RhPtZn2 (P4/mmm)
functional: r2SCAN
atomic volume: 13.7 A^3/atom

MnCo2InC (P4/mmm)
functional: r2SCAN
stiffness coefficient c11: 263 GPa
stiffness coefficient c12: 112 GPa
stiffness coefficient c13: 56.0 GPa
stiffness coefficient c33: 278 GPa
stiffness coefficient c44: 65.5 GPa
stiffness coefficient c66: 83.5 GPa

TiRhSi (Pnma)
functional: r2SCAN
ΔHf: -1.03 eV per atom

Sr4AlIrO8 (P21/c)
functional: r2SCAN
net magnetic moment μ: 0.14 Bohr magnetons per atom

ordered RbAuSe0.5S0.5 (Amm2)
functional: r2SCAN+SOC
spin-orbit-induced spin splitting in the valence band: 0.00 meV
conduction band spin-splitting energy: 1 meV

SrNiCr2O8 (R-3)
functional: r2SCAN+U shifted to the HSE06 gap
lowest photon energy with direct absorption coefficient α_dir ≥ 1 μm⁻¹: 3.67 eV
theoretical absorption onset relative to the band gap: 0.04 eV
lowest photon energy with direct absorption coefficient α_dir ≥ 10 μm⁻¹: 4.00 eV
direct-transition absorption coefficient α(589 nm): 0.00 per μm
theoretical maximum power conversion efficiency of a 0.5 μm thick solar cell from direct absorption: 0.6 %

Sr3N2 (C2/m)
functional: HSE06
theoretical band-gap energy: 1.59 eV

TlYP2S6 (P21)
functional: r2SCAN
incompressibility: 24 GPa

Y3AgAu2Zn2In (Amm2)
functional: r2SCAN
density of states at the Fermi energy including spin-orbit interaction: 0.55 per eV per atom

Zr2TaPt (P4/mmm)
functional: r2SCAN
atomic volume: 19.3 A^3/atom

SrCa2LaPt (P4/mmm)
functional: r2SCAN
hyperbolic bandwidth: 0.00 eV
avg. Im ε_inter for λ from 800 to 2500 nm: 27

CaCu3Ga2 (Cmcm)
functional: r2SCAN
Re(ε) at 633 nm: -11
Im(ε) at 633 nm: 20

Ta5NbMn4 (P4/mmm)
functional: r2SCAN
unscreened Drude ħω_p: 4.30 eV
minimum Drude plasma frequency over polarization directions: 3.17 eV
lowest plasmon energy: 21.60 eV
solar absorptance at zero transmittance: 41 %
visible light transmittance of a 10 nm film: 14 %
hyperbolic bandwidth: 0.00 eV

Ba3Sr3Ag2Zn (Amm2)
functional: r2SCAN
remark: elastically unstable
theoretical density: 4.38 g/cm^3

AgNi2GaF8 (Cmmm)
functional: r2SCAN+U shifted to the HSE06 gap
n(0): 1.56
high-frequency relative permittivity: 2.43
RI at 589 nm: 1.57
Δn(λ → ∞): 0.030
birefringence at 589 nm: 0.035
Abbe no.: 44

Rb2Au2ZrTe4 (C222)
functional: r2SCAN+rVV10
CBM effective mass: 0.56 m_0

TlThF5 (P21/c)
functional: r2SCAN
electron effective mass for density of states calculations: 7.2 m_0
effective conduction band density of states (300 K): 4.9e+20 per cm³
gap to the next-higher conduction band: 0.00 eV
mh: 6.5 m_0
density-of-states mass md* for holes: 7.8 m_0
Nv at 300 K: 5.5e+20 per cm³

Eu2V2O7 (C2/m)
functional: r2SCAN
local magnetic moment on Eu: 6.47 μ_B
local magnetic moment on V: 0.28 μ_B

Au5Al4 (Immm)
functional: r2SCAN
stiffness coefficient c11: 140 GPa
stiffness coefficient c12: 105 GPa
stiffness coefficient c13: 99.7 GPa
stiffness coefficient c22: 280 GPa
stiffness coefficient c23: 103 GPa
stiffness coefficient c33: 157 GPa

Pb5S2I6 (C2/m)
functional: r2SCAN+rVV10
stiffness coefficient c46: -1.3 GPa

Ca2Ni3O8 (C2/m)
functional: r2SCAN+U
EFG Vzz (Ca): -4.71 ×10²¹ V/m²
EFG asymmetry (Ca): 0.07
abs(CQ) for Ca: 4.65 MHz
position of the highest-frequency peak in the calcium NQR spectrum: 0.995 MHz

Au6Zn12Ga (R-3)
functional: r2SCAN
Re(ε) at 633 nm: -14
Im(ε) at 633 nm: 34

Bi2MgInO6 (R3)
functional: r2SCAN shifted to the HSE06 gap
theoretical absorption onset relative to the band gap: 0.28 eV
lowest photon energy with direct absorption coefficient α_dir ≥ 10 μm⁻¹: 1.37 eV
direct-transition absorption coefficient α(589 nm): 0.026 per μm
theoretical maximum power conversion efficiency of a 0.5 μm thick solar cell from direct absorption: 15.3 %

AgIn3P2Te2 (P-4m2)
functional: r2SCAN+rVV10 shifted to the HSE06 gap
n(0): 3.08
high-frequency relative permittivity: 9.51
RI at 589 nm: 3.20
Δn(λ → ∞): 0.047
birefringence at 589 nm: 0.459
lowest photon energy with direct absorption coefficient α_dir ≥ 1 μm⁻¹: 0.78 eV